| crystal | space group | system | functional | result |
|---|---|---|---|---|
| TaWSSe3 | P-3m1 | at 8 GPa | HSE06+D3(BJ) | N(E) within ~0.4 eV of EF 0.285 states/eV per atom; GH 64.28 GPa; Young's modulus E in the Hill approximation 162.2 GPa; C11 252.3 GPa; C12 76.69 GPa; C13 43.10 GPa |
| AgCdF3 | Pm-3m | - | PBEsol | heat of formation -1.43 eV per atom |
| Pb2Zr3O8 | C2/m | +1% biaxial strain in the (010) plane | HSE06 | theoretical energy gap 4.57 eV |
| Ti₅Pb₃ | P6₃/mcm | +2.4% axial strain in the [0001] direction | PBEsol | N(E) within ~0.4 eV of EF 1.082 states/eV per atom; E_strain 5.876 meV atom⁻¹; axial stress under uniaxial loading (tensile positive) 4.197 GPa |
| Ga₃AlSe₂S₂ | P3m1 | +2.4% axial strain in the [11̄00] direction | r²SCAN+D3(BJ) | electron effective mass m* 0.48 m_0 |
| Na2AlBSe4 | I-4 | - | r²SCAN-L | volume per atom 22.8 Å³ per atom |
| NaLu₂NbO₆ | R3 | R3 configuration, 25% heteroatomic pairs | MACE-MPA-0 (machine-learned potential) | volume per atom 13.2 Å³ per atom |
| Sr₄N₂FI | R3̄m | - | PBEsol | electron effective mass m* 0.31 m_0 |
| Rb₂SrF₂I₂ | I4/mmm | - | PBEsol+D3 | direction-averaged hole mass mh (harmonic mean) 0.970 m_0; GH 14.72 GPa; Young's modulus E in the Hill approximation 36.89 GPa; C11 58.97 GPa; C12 23.69 GPa |
| Zr2AuGa3 | R-3m | +1.2% biaxial strain in the (11-20) plane | PBEsol | N(E) within ~0.2 eV of EF 0.524 states/eV per atom; E_strain 3.867 meV atom⁻¹; mean in-plane stress (negative in compression) 3.075 GPa |
| K₃MnCl₅ | I4/mcm | NM calculation | PBEsol | volume per atom 26.5 Å³ per atom |
| YZn₂O₆ | P3̄1m | in the unit cell of YMn₂O₆ | r2SCAN | reflectivity at 589 nm 58.77 %; refractive index n (λ = 589 nm) 1.483; extinction coefficient at 589 nm 2.868; refractive index n (λ = 193 nm) 1.448; extinction coefficient at 193 nm 0.098 |
| sigma-phase Ta₂Al | - | +3.6% biaxial strain parallel to (110) | PET-OMAD-S (machine-learned potential) | volume per atom 17.5 Å³ per atom |
| In₂Ga₃As₄Sb | I4̄m2 | +2% axial strain in the [100] direction | r2SCAN | E_strain 2.881 meV atom⁻¹; axial stress under uniaxial loading (tensile positive) 1.776 GPa |
| C₁₂H₃₆Cl₁₂O₆S₆Tc₃ | P1̄ | - | r²SCAN+rVV10+SOC | largest local spin magnetic moment μ_spin 2.450 μ_B; maximum magnitude of the site-projected orbital moment 0.033 μ_B |
| La₃TiAl₂O₉ | P3̄m1 | - | MACE-MPA-0 (machine-learned potential) | volume per atom 11.5 Å³ per atom |